Simulation summary

Rb₂PdO₂ (I4/mmm) / DFT (r2SCAN) / density: 4.33 g/cm³ / energy above competing phases: 121 meV/atom / cohesive energy: 3.25 eV/atom
fluorite-type RhH₂ / r2SCAN+rVV10 / density: 8.66 g/cm³ / energy above competing phases: 18 meV/atom / cohesive energy: 3.50 eV/atom / states at Fermi level: 0.24 per eV per atom
La₃ScBi₂Sb₃ (P6₃/mcm) / r2SCAN+rVV10 / density: 7.83 g/cm³ / energy above competing phases: 4 meV/atom / cohesive energy: 4.59 eV/atom / states at Fermi level: 0.29 per eV per atom
Li₃BiS₃ (P2₁/m) / r2SCAN+rVV10 / density: 3.91 g/cm³ / energy above competing phases: 43 meV/atom / cohesive energy: 3.48 eV/atom
Na6ZnO4 (P63mc) / DFT (r2SCAN) / density: 3.11 g/cm³ / energy above competing phases: -7 meV/atom / cohesive energy: 3.22 eV/atom
NaNbS₂ (P6₃/mmc) / r2SCAN+rVV10 / density: 4.23 g/cm³ / energy above competing phases: -61 meV/atom / cohesive energy: 4.96 eV/atom
SrYB4 (P6/mmm) / DFT (r2SCAN) / density: 4.63 g/cm³ / energy above competing phases: 289 meV/atom / cohesive energy: 5.37 eV/atom / states at Fermi level: 0.29 per eV per atom
Sb2TeSe2 (R3m) / rev-vdW-DF2 / density: 6.09 g/cm³ / energy above competing phases: -4 meV/atom
Zn₂(BO₃)(OH) (P2₁) / DFT (r2SCAN) / density: 3.65 g/cm³ / energy above competing phases: 9 meV/atom / cohesive energy: 4.69 eV/atom
LaSb₃ (Pm3̄m) / DFT-PBE / density: 7.37 g/cm³ / energy above competing phases: 58 meV/atom / cohesive energy: 3.68 eV/atom / states at Fermi level: 0.62 per eV per atom
MgCo₂Ge₂ (I4/mmm) / DFT (r2SCAN) / density: 6.49 g/cm³ / energy above competing phases: 84 meV/atom / cohesive energy: 3.87 eV/atom / states at Fermi level: 0.38 per eV per atom
MgScS₂ (R3̄m) / DFT (r2SCAN) / density: 3.12 g/cm³ / energy above competing phases: 90 meV/atom / states at Fermi level: 0.42 per eV per atom
PdH (R3̄m) / DFT (r2SCAN) / density: 9.49 g/cm³ / energy above competing phases: 47 meV/atom / cohesive energy: 3.28 eV/atom / states at Fermi level: 0.28 per eV per atom [measured: PdH (Fm-3m): cohesive energy = 3.29 eV per atom]
TaNb₂C₃ (P6₃/mmc) / DFT-PBEsol / density: 10.16 g/cm³ / states at Fermi level: 0.37 per eV per atom
LiAlS₂ (P3m1) / DFT (r2SCAN) / density: 2.36 g/cm³ / cohesive energy: 4.14 eV/atom
SnGeTe2 (R3m) / r2SCAN+rVV10 / density: 6.27 g/cm³ / energy above competing phases: 28 meV/atom / cohesive energy: 3.28 eV/atom